the reaction ScCp3(g) + SiH3N(CH3)2(g) → ScSi(s) + 3 CpH(g) + CH3NCH2(g) + 1/2 H2(g)
functional: optB88-vdW//rev-vdW-DF2
remark: this method missed its lab check, putting depositions too far uphill
electronic reaction energy: 3.07 eV
reaction free energy with each gas at 1 bar (200 °C): 1.14 eV
reaction free energy with each gas at 1 bar (300 °C): 0.76 eV
reaction free energy with each gas at 1 bar (400 °C): 0.39 eV

reaction 1/3 [CuI]3(g) + SiH(CH3)3(g) → Cu(s) + SiI(CH3)3(g) + 1/2 H2(g)
functional: r2SCAN+rVV10//rev-vdW-DF2
remark: this method missed its lab check, putting depositions too far uphill
electronic reaction energy: -0.93 eV
reaction free energy with each gas at 1 bar (200 °C): -0.91 eV
reaction free energy with each gas at 1 bar (300 °C): -0.90 eV
reaction free energy with each gas at 1 bar (400 °C): -0.90 eV

reaction 5 MoH2Cp2(g) + 3 SiCl4(g) + 11 H2(g) → Mo5Si3(s) + 5 CpH(g) + 15/2 C2H4(g) + 5 C2H2(g) + 12 HCl(g)
functional: optB88-vdW//rev-vdW-DF2
remark: this method missed its lab check, putting depositions too far uphill
electronic reaction energy: 17.26 eV
reaction free energy with each gas at 1 bar (200 °C): 8.16 eV
reaction free energy with each gas at 1 bar (300 °C): 6.11 eV
reaction free energy with each gas at 1 bar (400 °C): 4.12 eV

reaction Zr(N(CH3)2)3Cp(g) + 2 SiH4(g) → ZrSi2(s) + 3 CH3NCH2(g) + 5/2 C2H4(g) + 3 H2(g)
functional: RPBE//rev-vdW-DF2
remark: this method missed its lab check, putting depositions too far uphill
electronic reaction energy: 2.71 eV
reaction free energy with each gas at 1 bar (200 °C): -1.32 eV
reaction free energy with each gas at 1 bar (300 °C): -2.09 eV
reaction free energy with each gas at 1 bar (400 °C): -2.88 eV

reaction Ni(Me-amd)2(g) + 2 SiH2I2(g) → NiSi(s) + 2 CH3NC(CH3)NCH2(g) + SiI4(g) + 3 H2(g), Me-amd: N,N'-dimethylacetamidinate
functional: r2SCAN+rVV10//rev-vdW-DF2
remark: this method missed its lab check, putting depositions too far uphill
electronic reaction energy: 1.05 eV
reaction free energy with each gas at 1 bar (200 °C): -1.02 eV
reaction free energy with each gas at 1 bar (300 °C): -1.37 eV
reaction free energy with each gas at 1 bar (400 °C): -1.73 eV

reaction 2 Co(s) + SiH(CH3)3(g) → Co2Si(s) + 1/2 C(s) + 5/2 CH4(g)
functional: RPBE//rev-vdW-DF2
remark: not checked against measurements
electronic reaction energy: -1.54 eV
reaction free energy with each gas at 1 bar (200 °C): -2.24 eV
reaction free energy with each gas at 1 bar (300 °C): -2.39 eV
reaction free energy with each gas at 1 bar (400 °C): -2.53 eV

reaction 2 Ni(acac)2(g) + 7 Al(CH3)3(g) + 13/2 H2(g) → Ni2Al3(s) + 4 Al(acac)(CH3)2(g) + 13 CH4(g), acac: acetylacetonate
functional: r2SCAN+rVV10//rev-vdW-DF2
remark: this method missed its lab check, putting depositions too far uphill
electronic reaction energy: -21.74 eV
reaction free energy with each gas at 1 bar (200 °C): -19.99 eV
reaction free energy with each gas at 1 bar (300 °C): -19.87 eV
reaction free energy with each gas at 1 bar (400 °C): -19.71 eV

reaction Ru(acac)2(CO)2(g) + 11 CH3CH2OH(g) → Ru(s) + 11 CH3CHO(g) + 6 C2H4(g) + 6 H2O(g), acac: acetylacetonate
functional: optB88-vdW//rev-vdW-DF2
remark: this method missed its lab check, putting depositions too far uphill
electronic reaction energy: 9.35 eV
reaction free energy with each gas at 1 bar (200 °C): -0.60 eV
reaction free energy with each gas at 1 bar (300 °C): -2.37 eV
reaction free energy with each gas at 1 bar (400 °C): -4.12 eV

reaction 2 Ni(Me-amd)2(g) + SiH3CH3(g) → Ni2Si(s) + 4 CH3NC(CH3)NCH2(g) + 7/2 H2(g) + CH3(g), Me-amd: N,N'-dimethylacetamidinate
functional: rev-vdW-DF2
remark: this method missed its lab check, putting depositions too far uphill
electronic reaction energy: 4.07 eV
reaction free energy with each gas at 1 bar (200 °C): -0.38 eV
reaction free energy with each gas at 1 bar (300 °C): -1.14 eV
reaction free energy with each gas at 1 bar (400 °C): -1.91 eV

reaction Rh(MeCp)(chd)(g) + 12 HCOOH(g) → Rh(s) + C6H6(g) + 18 CO(g) + 21/2 H2(g) + 6 H2O(g), chd: 1,3-cyclohexadiene
functional: RPBE//rev-vdW-DF2
remark: this method missed its lab check, putting depositions too far uphill
electronic reaction energy: 15.71 eV
reaction free energy with each gas at 1 bar (200 °C): -2.66 eV
reaction free energy with each gas at 1 bar (300 °C): -5.83 eV
reaction free energy with each gas at 1 bar (400 °C): -9.00 eV

reaction MoOCl4(g) + 3 SiH4(g) → MoSi2(s) + SiCl4(g) + 5 H2(g) + H2O(g)
functional: optB88-vdW//rev-vdW-DF2
remark: this method missed its lab check, putting depositions too far uphill
electronic reaction energy: -3.48 eV
reaction free energy with each gas at 1 bar (200 °C): -4.84 eV
reaction free energy with each gas at 1 bar (300 °C): -5.12 eV
reaction free energy with each gas at 1 bar (400 °C): -5.42 eV

reaction Co(CH2CHCH2)(CO)3(g) + 2 SiH2Cl2(g) → CoSi2(s) + 3/2 C2H2(g) + 3 CO(g) + H2(g) + 4 HCl(g)
functional: RPBE//rev-vdW-DF2
remark: this method missed its lab check, putting depositions too far uphill
electronic reaction energy: 6.93 eV
reaction free energy with each gas at 1 bar (200 °C): 2.25 eV
reaction free energy with each gas at 1 bar (300 °C): 1.39 eV
reaction free energy with each gas at 1 bar (400 °C): 0.53 eV